Calculated properties

* Co (space group Fm-3m), step along [011] on the (100) surface, unreconstructed, one layer high, from the vicinal (7 -1 1) surface with terraces 8.6 Å wide: r2SCAN+rVV10 on rescaled PBEsol geometries (remark: this method missed its lab check) step energy per repeat unit along the edge 360 meV, step energy per unit length 145.3 meV/Å
* TiN (space group Fm3̄m), close-packed ledge of type B (triangular microfacet) on the (111) surface, Ti-terminated,, unreconstructed, one layer high, from the vicinal (331) surface with terraces 6.0 Å wide, lowest-energy edge termination in PBEsol at midway chemical potentials, whose least coordinated atom is Ti with 3 neighbours, with 0.67 more N atoms per period than the crystal and its terraces would have: LDA on rescaled PBEsol geometries (remark: the same calculation in r2SCAN+rVV10 missed its lab check; the unreconstructed terrace may be unstable against steps) E_step per period (μ halfway between the pure-element limits) -490 meV, E_step per unit length (μ midway between the pure-element limits) -165.8 meV/Å, step formation energy per period in the Ti-rich limit (μ_Ti of pure Ti) 962 meV, step formation energy per period in the N-rich limit (μ_N of pure N) -1942 meV